Relaxed structures from a DFT study of these cases:
- a C dangling bond (backed by three Si) with added SH near the interface of Al2O3 on 4H-SiC(0001)
- a C dangling bond (backed by three Si) near the interface of Al2O3 on 4H-SiC(0001)

They can include metastable forms and reference structures, such as a clean host or a free molecule. Learned potentials proposed many of the starting structures, and made any amorphous part.

A periodic cell (Al50C75H4O81SSi75, charge -1, net moment 1 μB), relaxed in HSE06:
286
Lattice="11.0974 0 0 -0.4268 11.0892 0 0.2194 0.2714 24.2736" pbc="T T T"
C 8.164 0.816 0.123
C 4.255 4.464 0.241
C 6.477 6.674 0.233
C 5.577 9.654 0.209
C 0.054 0.048 0.277
C 10.339 3.063 0.25
C 7.271 3.751 0.258
C 1.397 5.274 0.348
C 0.448 8.268 0.286
C 8.654 8.92 0.255
C 5.148 1.546 0.372
C 3.419 7.579 0.357
C 2.595 10.528 0.362
C 2.187 2.357 0.501
C 9.456 5.984 0.61
Si 6.482 0.295 0.809
Si 8.588 2.526 0.806
Si 4.725 6.223 0.789
Si 6.878 8.417 0.807
Si 8.973 10.696 0.844
Si 0.443 1.823 0.906
Si 5.579 3.295 0.889
Si 7.711 5.458 0.924
Si 1.713 7.051 0.92
Si 10.76 4.74 0.952
Si 9.905 7.725 0.997
Si 3.927 9.254 0.962
Si 0.89 9.927 0.97
Si 3.488 1.108 1.068
Si 2.643 4.078 1.116
C 6.468 0.321 2.747
C 8.601 2.54 2.743
C 4.732 6.25 2.738
C 6.901 8.455 2.733
C 0.478 1.79 2.805
C 5.593 3.289 2.797
C 10.76 4.752 2.841
C 7.719 5.486 2.819
C 1.75 6.994 2.821
C 3.898 9.237 2.833
C 0.921 9.951 2.84
C 9.019 10.679 2.759
C 3.475 1.082 2.902
C 2.625 4.038 2.935
C 9.88 7.73 2.866
Si 9.859 1.312 3.407
Si 6.893 2.051 3.381
Si 9.018 4.259 3.408
Si 6.012 5.015 3.414
Si 8.159 7.22 3.414
Si 5.187 7.969 3.384
Si 2.194 8.713 3.449
Si 10.296 9.46 3.437
Si 7.313 10.18 3.383
Si 1.757 0.577 3.464
Si 3.92 2.806 3.492
Si 0.906 3.516 3.474
Si 3.047 5.785 3.453
Si 0.06 6.488 3.46
Si 4.354 10.936 3.454
C 1.764 0.575 5.344
C 9.871 1.314 5.309
C 6.888 2.05 5.292
C 9.021 4.265 5.309
C 6.022 5.015 5.312
C 3.05 5.763 5.341
C 0.06 6.485 5.343
C 8.161 7.229 5.309
C 5.182 7.965 5.294
C 2.195 8.706 5.337
C 10.302 9.458 5.325
C 7.314 10.179 5.29
C 4.336 10.927 5.337
C 3.91 2.795 5.364
C 0.912 3.52 5.352
Si 6.47 0.324 5.926
Si 8.588 2.543 5.925
Si 5.622 3.289 5.939
Si 10.725 4.758 5.947
Si 7.738 5.502 5.92
Si 4.758 6.249 5.942
Si 9.871 7.725 5.929
Si 6.885 8.459 5.924
Si 3.908 9.197 5.941
Si 0.913 9.935 5.948
Si 9.015 10.681 5.928
Si 3.477 1.065 5.952
Si 0.481 1.798 5.952
Si 2.623 4.029 5.954
Si 1.766 6.981 5.957
C 6.46 0.318 7.811
C 3.475 1.063 7.83
C 0.49 1.795 7.832
C 8.583 2.542 7.816
C 5.625 3.29 7.823
C 2.625 4.022 7.838
C 10.729 4.755 7.829
C 7.748 5.506 7.805
C 4.759 6.244 7.828
C 1.768 6.969 7.839
C 9.875 7.726 7.807
C 6.882 8.457 7.811
C 3.902 9.195 7.833
C 0.919 9.924 7.829
C 9.016 10.68 7.812
Si 8.153 0.812 8.44
Si 5.19 1.56 8.432
Si 10.293 3.022 8.434
Si 4.339 4.516 8.448
Si 9.451 6.005 8.438
Si 8.588 8.952 8.436
Si 10.733 11.152 8.439
Si 2.202 2.296 8.457
Si 7.325 3.799 8.457
Si 1.34 5.243 8.464
Si 6.472 6.729 8.453
Si 3.476 7.469 8.46
Si 0.484 8.197 8.452
Si 5.61 9.683 8.462
Si 2.622 10.431 8.46
C 8.131 0.803 10.335
C 5.189 1.571 10.299
C 10.282 3.002 10.307
C 4.341 4.506 10.342
C 9.47 6.017 10.306
C 6.477 6.721 10.334
C 0.494 8.182 10.34
C 8.584 8.956 10.311
C 10.739 11.135 10.318
C 2.209 2.299 10.365
C 7.334 3.817 10.369
C 1.341 5.222 10.367
C 3.467 7.46 10.352
C 5.6 9.674 10.364
C 2.621 10.441 10.361
Si 0.483 1.781 10.898
Si 8.569 2.525 10.888
Si 5.635 3.284 10.921
Si 2.639 4.022 10.949
Si 10.7 4.739 10.927
Si 4.777 6.239 10.943
Si 9.869 7.738 10.941
Si 3.892 9.182 10.949
Si 0.917 9.899 10.945
Si 9.009 10.674 10.898
Si 6.417 0.315 10.972
Si 3.501 1.082 10.956
Si 7.798 5.561 11.019
Si 1.762 6.939 10.96
Si 6.887 8.438 10.989
H 0.5 1.737 12.373
H 4.751 6.215 12.433
O 10.589 4.646 12.505
O 9.086 10.749 12.53
O 6.194 0.374 12.601
O 3.648 1.167 12.63
O 8.459 2.474 12.55
O 5.623 3.203 12.594
O 2.802 4.03 12.631
O 8.009 5.723 12.642
O 1.838 6.893 12.618
O 9.764 7.903 12.59
O 6.925 8.296 12.584
O 3.781 9.267 12.596
O 0.893 9.701 12.588
Al 8.136 7.425 13.521
Al 4.264 10.837 13.456
Al 4.035 2.907 13.556
Al 9.369 4.072 13.626
Al 9.58 1.038 13.749
Al 6.915 2.37 13.736
Al 2.012 8.477 13.659
Al 10.185 9.437 13.655
Al 2.574 5.406 13.941
O 10.34 2.605 14.141
O 10.497 11.113 14.394
O 7.964 1.042 14.576
O 5.142 1.944 14.632
O 7.746 3.777 14.561
O 8.713 8.917 14.565
O 2.72 10.133 14.559
O 3.951 4.379 14.741
O 2.892 7.065 14.706
O 0.471 8.737 14.73
Al 1.117 11.051 14.83
O 2.046 1.675 14.855
O 1.276 4.541 14.94
Al 0.726 2.797 15.049
O 9.788 5.219 14.976
O 5.158 10.445 15.083
O 7.659 6.817 15.197
Al 8.009 5.135 15.677
Al 6.66 11.206 15.735
Al 0.13 5.475 15.951
Al 3.828 9.605 16.014
Al 8.138 8.418 16.149
Al 4.72 1.394 16.246
Al 4.459 4.373 16.436
Al 2.849 7.149 16.465
Al 0.387 8.595 16.545
O 11.018 2.379 16.639
O 0.973 6.874 16.586
O 0.632 10.649 16.564
O 6.229 4.321 16.807
O 4.532 8.022 16.773
O 2.302 8.858 16.771
O 7.387 10.034 16.805
O 6.379 1.373 16.873
O 3.487 11.099 16.979
O 3.999 2.761 17.143
O 9.703 8.382 17.103
O 8.98 5.127 17.236
O 3.263 5.53 17.253
Al 0.317 0.914 17.51
O 0.37 4.69 17.59
O 7.284 7.524 17.616
Al 6.851 2.883 17.778
Al 10.076 3.569 17.752
Al 1.966 10.38 17.819
O 8.567 2.677 18.047
Al 5.638 7.843 18.145
Al 8.711 6.604 18.151
O 1.882 1.004 18.391
Al 1.873 5.172 18.393
O 9.77 11.192 18.469
Al 3.214 2.12 18.591
O 0.591 9.108 18.608
Al 7.142 10.345 18.582
O 5.57 9.523 18.852
Al 9.912 9.171 18.951
O 2.311 3.551 19.199
O 2.841 9.814 19.221
O 7.497 0.818 19.347
Al 9.21 1.399 19.348
O 10.637 2.644 19.263
O 6.059 3.491 19.394
O 9.832 7.302 19.354
O 4.526 1.218 19.525
O 7.987 5.639 19.532
O 5.309 6.586 19.467
O 8.23 9.402 19.525
O 1.66 6.398 19.644
Al 4.343 10.506 19.668
Al 6.373 5.176 19.895
Al 1.701 8.521 19.915
Al 0.969 2.928 20.2
Al 5.526 2.275 20.619
Al 8.987 6.555 20.655
O 3.079 8.048 20.896
O 10.216 9.571 20.95
Al 4.385 6.969 21.01
O 9.685 0.849 21.07
O 1.471 1.452 21.111
O 0.646 4.21 21.358
O 3.542 5.455 21.397
Al 1.687 5.886 21.436
O 7.949 7.695 21.446
Al 8.468 9.401 21.366
O 1.364 9.695 21.45
O 4.464 10.299 21.422
Al -0.214 11.227 21.391
O 4.099 2.722 21.613
O 6.511 5.156 21.711
O 6.747 2.191 21.873
O 0.542 7.284 21.878
O 5.574 7.868 21.961
O 7.204 10.491 21.957
O 8.987 2.972 22.074
Al 2.987 9.454 22.138
Al 2.894 1.517 22.233
Al 8.297 1.171 22.283
H 10.903 6.753 22.274
Al 5.742 9.645 22.505
Al 7.464 3.783 22.555
Al 10.462 3.768 22.6
S 9.394 5.715 22.607
Al 6.872 6.807 22.558
Al 0.055 8.978 22.656
Al 3.567 4.283 22.762
O 9.29 9.078 23.121
O -0.044 11.058 23.131
O 1.987 5.379 23.215
O 2.809 11.073 23.151
O 2.488 2.806 23.333
O 3.454 8.234 23.273
H 5.314 1.827 23.554

A periodic cell (Al50C75H4O81SSi75, charge -2), relaxed in HSE06:
286
Lattice="11.0974 0 0 -0.4268 11.0892 0 0.2194 0.2714 24.2736" pbc="T T T"
C 8.16 0.796 0.165
C 7.3 3.751 0.236
C 4.271 4.462 0.238
C 6.509 6.676 0.211
C 5.586 9.649 0.207
C 0.071 0.129 0.305
C 10.355 3.086 0.311
C 0.475 8.277 0.272
C 8.7 8.955 0.257
C 5.166 1.548 0.372
C 1.416 5.275 0.376
C 3.45 7.568 0.356
C 2.608 10.527 0.355
C 2.196 2.362 0.525
C 9.532 6.033 0.456
Si 6.489 0.288 0.821
Si 8.598 2.528 0.807
Si 4.764 6.218 0.781
Si 6.913 8.42 0.774
Si 5.614 3.304 0.871
Si 10.742 4.809 0.943
Si 7.822 5.486 0.85
Si 1.736 7.056 0.918
Si 0.89 9.949 0.937
Si 8.998 10.715 0.861
Si 0.453 1.862 0.986
Si 9.923 7.691 0.98
Si 3.942 9.252 0.959
Si 3.504 1.113 1.063
Si 2.663 4.087 1.123
C 4.758 6.259 2.733
C 6.927 8.467 2.717
C 6.478 0.326 2.759
C 8.615 2.55 2.753
C 5.614 3.299 2.79
C 7.753 5.5 2.784
C 1.769 7.009 2.821
C 3.913 9.244 2.831
C 0.933 9.971 2.825
C 9.044 10.702 2.776
C 3.492 1.091 2.902
C 0.498 1.822 2.861
C 2.646 4.051 2.945
C 10.779 4.768 2.851
C 9.903 7.762 2.866
Si 9.873 1.332 3.422
Si 6.91 2.062 3.377
Si 9.04 4.277 3.396
Si 6.05 5.028 3.389
Si 3.071 5.799 3.446
Si 8.187 7.229 3.392
Si 5.212 7.979 3.368
Si 2.205 8.728 3.438
Si 10.314 9.476 3.436
Si 7.335 10.191 3.377
Si 1.774 0.591 3.468
Si 3.942 2.82 3.486
Si 0.922 3.547 3.49
Si 0.07 6.505 3.451
Si 4.367 10.944 3.452
C 9.884 1.33 5.324
C 6.902 2.062 5.294
C 9.036 4.279 5.309
C 6.042 5.027 5.301
C 3.068 5.779 5.339
C 0.077 6.502 5.343
C 8.178 7.242 5.301
C 5.2 7.979 5.286
C 2.208 8.722 5.333
C 10.32 9.476 5.33
C 7.331 10.191 5.289
C 4.349 10.938 5.338
C 1.781 0.587 5.351
C 3.926 2.807 5.364
C 0.931 3.54 5.369
Si 6.485 0.336 5.92
Si 3.492 1.078 5.95
Si 8.601 2.561 5.922
Si 5.638 3.304 5.93
Si 10.739 4.775 5.943
Si 7.755 5.516 5.91
Si 4.777 6.261 5.93
Si 1.78 6.996 5.95
Si 9.886 7.74 5.919
Si 6.902 8.47 5.913
Si 3.922 9.208 5.932
Si 0.928 9.95 5.947
Si 9.031 10.695 5.926
Si 0.497 1.815 5.951
Si 2.641 4.045 5.952
C 6.471 0.331 7.808
C 3.487 1.077 7.831
C 0.503 1.809 7.835
C 8.594 2.557 7.818
C 5.636 3.305 7.82
C 2.639 4.037 7.84
C 10.74 4.769 7.83
C 7.76 5.519 7.801
C 4.772 6.257 7.822
C 1.781 6.983 7.837
C 9.886 7.74 7.804
C 6.894 8.47 7.806
C 3.914 9.207 7.83
C 0.932 9.937 7.83
C 9.028 10.693 7.814
Si 8.164 0.826 8.435
Si 5.201 1.575 8.426
Si 10.305 3.036 8.431
Si 4.351 4.53 8.444
Si 9.462 6.019 8.433
Si 6.484 6.742 8.444
Si 0.494 8.21 8.446
Si 8.599 8.964 8.43
Si 10.745 11.165 8.437
Si 2.214 2.31 8.454
Si 7.336 3.813 8.451
Si 1.351 5.257 8.46
Si 3.488 7.481 8.454
Si 5.622 9.696 8.455
Si 2.633 10.444 8.457
C 8.139 0.816 10.33
C 5.196 1.584 10.297
C 10.29 3.015 10.307
C 4.348 4.521 10.342
C 9.477 6.029 10.303
C 6.486 6.733 10.326
C 0.501 8.194 10.336
C 8.592 8.968 10.306
C 10.747 11.148 10.318
C 2.217 2.313 10.364
C 7.34 3.829 10.367
C 1.347 5.235 10.366
C 3.477 7.474 10.351
C 5.61 9.689 10.359
C 2.629 10.453 10.359
Si 0.491 1.793 10.896
Si 8.576 2.537 10.882
Si 5.64 3.298 10.918
Si 2.645 4.036 10.947
Si 10.706 4.752 10.928
Si 4.786 6.254 10.94
Si 9.876 7.749 10.934
Si 3.902 9.196 10.947
Si 0.924 9.91 10.943
Si 9.015 10.686 10.89
Si 6.425 0.33 10.967
Si 3.507 1.095 10.95
Si 7.804 5.571 11.011
Si 1.77 6.953 10.955
Si 6.894 8.45 10.979
H 0.51 1.748 12.371
H 4.764 6.23 12.43
O 8.458 2.481 12.544
O 10.589 4.657 12.507
O 9.084 10.757 12.523
O 6.201 0.401 12.598
O 3.646 1.178 12.626
O 5.62 3.216 12.593
O 2.8 4.043 12.632
O 8.012 5.726 12.635
O 1.834 6.907 12.612
O 9.766 7.908 12.584
O 6.925 8.299 12.574
O 3.799 9.287 12.591
O 0.892 9.709 12.586
Al 8.133 7.426 13.51
Al 4.266 10.854 13.453
Al 4.032 2.919 13.555
Al 9.363 4.078 13.623
Al 9.572 1.042 13.744
Al 6.909 2.368 13.723
Al 1.989 8.478 13.665
Al 10.174 9.441 13.65
Al 2.555 5.403 13.952
O 10.334 2.607 14.133
O 10.487 11.116 14.389
O 8.695 8.925 14.543
O 7.957 1.048 14.57
O 5.123 1.939 14.623
O 7.734 3.778 14.552
O 2.705 10.128 14.553
O 2.862 7.06 14.711
O 0.455 8.734 14.728
O 3.933 4.384 14.753
Al 1.106 11.052 14.828
O 2.029 1.677 14.857
O 1.259 4.541 14.957
O 9.777 5.209 14.986
Al 0.708 2.798 15.057
O 5.149 10.446 15.073
O 7.657 6.813 15.179
Al 7.989 5.131 15.676
Al 6.642 11.224 15.732
Al 0.108 5.469 15.977
Al 3.817 9.601 16.005
Al 8.115 8.435 16.126
Al 4.698 1.403 16.244
Al 4.431 4.382 16.454
Al 2.822 7.147 16.47
Al 0.368 8.6 16.548
O 10.987 2.383 16.639
O 0.95 6.875 16.597
O 0.618 10.648 16.554
O 4.507 8.008 16.75
O 6.205 4.326 16.8
O 2.292 8.86 16.774
O 7.371 10.045 16.781
O 6.358 1.391 16.856
O 3.475 11.097 16.966
O 3.978 2.765 17.143
O 9.68 8.398 17.071
O 8.945 5.126 17.242
O 3.22 5.532 17.278
Al 0.294 0.912 17.501
O 0.336 4.688 17.62
O 7.241 7.56 17.566
Al 6.824 2.886 17.789
Al 10.045 3.557 17.777
Al 1.952 10.391 17.812
O 8.538 2.674 18.068
Al 8.659 6.63 18.117
Al 5.595 7.824 18.137
O 1.869 1.023 18.35
Al 1.832 5.176 18.441
O 9.75 11.158 18.43
Al 3.208 2.12 18.598
O 0.592 9.095 18.585
Al 7.114 10.302 18.561
O 5.528 9.508 18.826
Al 9.906 9.173 18.937
O 2.282 3.541 19.201
O 7.471 0.775 19.302
Al 9.18 1.331 19.348
O 10.609 2.584 19.272
O 9.832 7.303 19.285
O 2.795 9.871 19.254
O 6.027 3.492 19.386
O 5.227 6.571 19.43
O 4.525 1.22 19.513
O 7.87 5.786 19.493
O 8.211 9.374 19.51
O 1.558 6.389 19.717
Al 4.335 10.507 19.681
Al 6.314 5.19 19.893
Al 1.714 8.517 19.897
Al 0.963 2.841 20.188
Al 5.491 2.288 20.636
Al 8.973 6.633 20.606
O 3.108 8.047 20.849
O 10.248 9.497 20.903
O 9.615 0.648 21.033
O 1.484 1.34 21.025
Al 4.368 6.917 21.033
Al 8.49 9.475 21.346
O 0.678 4.075 21.404
O 3.466 5.422 21.385
O 4.459 10.272 21.423
Al 1.584 5.768 21.484
O 1.325 9.519 21.548
Al 10.848 11.167 21.47
O 4.053 2.681 21.625
O 8.051 7.75 21.552
O 6.354 5.165 21.686
O 6.768 2.193 21.828
O 5.609 7.84 21.908
O 7.163 10.464 21.966
O 0.273 7.001 22.052
Al 2.995 9.41 22.145
O 9.074 2.7 22.207
S 9.154 5.316 22.227
Al 8.279 1.083 22.338
Al 2.803 1.481 22.26
Al 7.546 3.746 22.502
Al 6.901 6.772 22.534
Al 5.729 9.591 22.506
Al 0.03 8.73 22.635
Al 10.502 3.604 22.654
Al 3.57 4.26 22.762
H 10.911 6.575 22.83
O 0.445 0.469 23.145
O 9.389 9.274 23.119
O 2.814 11.038 23.136
O 1.987 5.36 23.241
O 3.505 8.185 23.254
O 2.467 2.797 23.352
H 5.329 1.816 23.555

A periodic cell (Al50C75H4O81SSi75, charge -2), relaxed in HSE06:
286
Lattice="11.0974 0 0 -0.4268 11.0892 0 0.2194 0.2714 24.2736" pbc="T T T"
C 8.161 0.827 0.154
C 7.298 3.781 0.237
C 6.485 6.695 0.242
C 0.452 8.259 0.248
C 5.579 9.67 0.223
C 0.06 0.153 0.323
C 10.35 3.1 0.303
C 4.258 4.486 0.252
C 8.686 8.963 0.266
C 5.158 1.569 0.38
C 1.39 5.293 0.352
C 3.429 7.594 0.379
C 2.602 10.548 0.383
C 2.187 2.379 0.537
C 9.476 6.034 0.568
Si 6.487 0.314 0.822
Si 8.598 2.554 0.809
Si 4.74 6.241 0.802
Si 6.899 8.438 0.796
Si 5.608 3.324 0.872
Si 7.789 5.5 0.901
Si 1.717 7.059 0.924
Si 0.874 9.954 0.924
Si 8.989 10.733 0.863
Si 0.442 1.882 1.001
Si 10.72 4.822 0.95
Si 9.898 7.692 0.998
Si 3.934 9.271 0.981
Si 3.497 1.135 1.081
Si 2.64 4.107 1.124
C 4.741 6.275 2.75
C 6.916 8.481 2.732
C 6.473 0.343 2.762
C 8.606 2.567 2.757
C 5.604 3.315 2.795
C 7.723 5.51 2.822
C 1.754 7.021 2.827
C 3.905 9.26 2.849
C 0.921 9.977 2.819
C 9.032 10.715 2.78
C 3.483 1.108 2.915
C 0.49 1.838 2.874
C 2.632 4.07 2.948
C 10.774 4.777 2.863
C 9.894 7.78 2.881
Si 9.864 1.346 3.427
Si 6.902 2.079 3.382
Si 9.029 4.293 3.406
Si 6.029 5.04 3.412
Si 8.177 7.241 3.406
Si 5.201 7.992 3.384
Si 2.193 8.74 3.444
Si 10.304 9.49 3.444
Si 7.326 10.205 3.386
Si 1.763 0.601 3.47
Si 3.931 2.837 3.491
Si 0.913 3.559 3.504
Si 3.055 5.814 3.457
Si 0.057 6.515 3.459
Si 4.361 10.961 3.461
C 9.876 1.339 5.329
C 6.894 2.072 5.3
C 9.028 4.288 5.318
C 6.027 5.036 5.319
C 3.057 5.789 5.35
C 8.17 7.252 5.313
C 5.192 7.988 5.299
C 2.199 8.731 5.34
C 10.313 9.488 5.339
C 7.324 10.202 5.298
C 4.343 10.948 5.346
C 1.774 0.592 5.354
C 3.917 2.818 5.37
C 0.925 3.547 5.381
C 0.068 6.511 5.352
Si 6.479 0.346 5.927
Si 8.593 2.569 5.928
Si 5.629 3.312 5.94
Si 7.745 5.525 5.917
Si 4.766 6.27 5.943
Si 9.878 7.75 5.928
Si 6.895 8.48 5.923
Si 3.914 9.218 5.94
Si 9.024 10.704 5.934
Si 3.484 1.087 5.954
Si 0.49 1.821 5.956
Si 2.633 4.054 5.962
Si 10.732 4.783 5.951
Si 1.77 7.005 5.959
Si 0.92 9.958 5.955
C 6.467 0.336 7.815
C 3.482 1.081 7.836
C 0.498 1.811 7.841
C 8.589 2.56 7.823
C 5.63 3.307 7.829
C 2.635 4.042 7.848
C 10.735 4.774 7.838
C 7.753 5.525 7.808
C 4.765 6.263 7.833
C 1.775 6.989 7.847
C 9.881 7.745 7.812
C 6.889 8.475 7.815
C 3.908 9.213 7.838
C 0.927 9.941 7.839
C 9.023 10.697 7.822
Si 8.16 0.829 8.44
Si 5.196 1.577 8.432
Si 10.301 3.039 8.435
Si 9.456 6.022 8.439
Si 8.594 8.967 8.438
Si 10.741 11.168 8.445
Si 2.209 2.313 8.458
Si 7.332 3.817 8.454
Si 4.347 4.535 8.451
Si 1.345 5.261 8.467
Si 6.478 6.747 8.452
Si 3.482 7.487 8.464
Si 0.489 8.215 8.456
Si 5.618 9.701 8.462
Si 2.628 10.448 8.465
C 8.139 0.814 10.335
C 5.194 1.582 10.302
C 10.29 3.013 10.309
C 4.348 4.522 10.346
C 9.473 6.027 10.309
C 6.481 6.735 10.333
C 0.497 8.195 10.346
C 8.589 8.965 10.314
C 10.746 11.146 10.328
C 2.216 2.311 10.367
C 7.34 3.828 10.367
C 1.345 5.235 10.373
C 3.474 7.477 10.36
C 5.61 9.691 10.367
C 2.625 10.453 10.369
Si 0.49 1.793 10.901
Si 8.576 2.535 10.883
Si 5.642 3.297 10.915
Si 2.644 4.034 10.947
Si 10.702 4.749 10.93
Si 4.783 6.255 10.947
Si 9.872 7.745 10.941
Si 9.014 10.681 10.895
Si 6.426 0.331 10.972
Si 3.505 1.093 10.955
Si 7.798 5.569 11.013
Si 1.766 6.954 10.961
Si 6.892 8.448 10.991
Si 3.903 9.199 10.954
Si 0.922 9.908 10.959
H 0.517 1.745 12.374
H 4.76 6.229 12.437
O 8.459 2.471 12.544
O 10.579 4.643 12.506
O 9.083 10.736 12.529
O 6.211 0.405 12.607
O 3.65 1.174 12.633
O 5.635 3.207 12.587
O 2.808 4.027 12.629
O 7.993 5.721 12.636
O 1.831 6.904 12.616
O 9.758 7.893 12.592
O 6.927 8.297 12.587
O 3.816 9.295 12.598
O 0.893 9.701 12.605
Al 4.062 2.907 13.535
Al 8.124 7.396 13.519
Al 4.274 10.853 13.46
Al 9.366 4.033 13.619
Al 6.916 2.335 13.718
Al 1.986 8.444 13.681
Al 10.16 9.411 13.658
Al 9.578 1.008 13.755
Al 2.566 5.362 13.964
O 10.346 2.57 14.118
O 10.466 11.071 14.417
O 7.966 1.017 14.573
O 5.142 1.916 14.612
O 7.742 3.743 14.554
O 8.695 8.889 14.57
O 2.703 10.072 14.579
O 3.962 4.347 14.73
O 2.862 7.024 14.721
O 0.449 8.71 14.739
Al 1.084 10.972 14.85
O 2.01 1.591 14.896
O 1.269 4.482 14.938
O 9.779 5.171 14.966
Al 0.711 2.737 15.063
O 5.134 10.463 15.107
O 7.656 6.775 15.192
Al 8.008 5.091 15.687
Al 6.667 11.196 15.744
Al 0.109 5.412 15.959
Al 3.805 9.565 16.025
Al 8.1 8.387 16.141
Al 4.728 1.326 16.22
Al 4.481 4.316 16.421
Al 2.823 7.095 16.486
O 10.947 2.299 16.619
O 0.943 6.823 16.575
Al 0.363 8.535 16.558
O 0.583 10.553 16.582
O 6.249 4.285 16.798
O 4.511 7.988 16.753
O 2.282 8.806 16.819
O 7.383 10.012 16.798
O 6.38 1.352 16.868
O 3.47 11.057 16.999
O 4.015 2.7 17.108
O 9.666 8.274 17.125
O 9.027 5.126 17.237
O 3.272 5.457 17.214
Al 0.278 0.854 17.503
O 0.403 4.574 17.549
O 7.244 7.535 17.583
Al 6.833 2.85 17.813
Al 10.073 3.514 17.766
Al 1.934 10.332 17.836
O 8.55 2.673 18.094
Al 8.723 6.642 18.099
Al 5.6 7.82 18.141
O 1.856 0.964 18.329
Al 1.923 4.994 18.36
Al 3.244 2.011 18.549
O 9.737 11.11 18.451
Al 7.112 10.299 18.578
O 0.569 9.057 18.665
O 5.517 9.505 18.838
Al 9.889 9.171 18.996
O 10.65 2.542 19.248
O 2.351 3.414 19.163
O 7.491 0.773 19.317
O 2.754 9.917 19.321
Al 9.204 1.323 19.371
O 6.001 3.486 19.393
O 7.823 5.725 19.407
O 9.807 7.263 19.409
O 4.556 1.205 19.531
O 5.212 6.597 19.452
O 8.191 9.354 19.536
O 1.701 6.105 19.634
Al 4.325 10.501 19.703
Al 6.268 5.183 19.884
Al 1.613 8.675 20.087
Al 1.008 2.795 20.163
Al 8.789 6.525 20.609
Al 5.499 2.293 20.665
H 11.011 7.116 20.716
O 3.039 8.1 20.899
O 10.233 9.494 20.927
O 1.522 1.329 21.034
Al 4.319 6.987 21.02
O 9.655 0.686 21.061
O 0.753 4.024 21.384
O 3.562 5.441 21.422
Al 1.66 5.711 21.384
O 0.556 7.312 21.434
Al 8.469 9.449 21.375
O 4.458 10.295 21.448
O 7.959 7.731 21.537
Al -0.199 11.162 21.518
O 1.297 9.733 21.647
O 4.072 2.699 21.66
O 6.503 5.184 21.682
O 6.797 2.243 21.839
O 5.552 7.863 21.941
O 7.173 10.488 21.977
O 9.085 2.82 22.136
Al 2.986 9.493 22.209
Al 8.303 1.15 22.323
Al 2.808 1.524 22.281
S 9.432 5.543 22.334
Al 7.622 3.844 22.505
Al 5.731 9.628 22.525
Al 10.553 3.652 22.632
Al 6.838 6.808 22.577
Al -0.005 8.673 22.621
Al 3.579 4.28 22.784
O 9.367 9.237 23.121
O 0.405 0.573 23.174
O 1.941 5.436 23.197
O 2.848 11.107 23.178
O 3.471 8.241 23.289
O 2.455 2.845 23.366
H 5.324 1.84 23.562
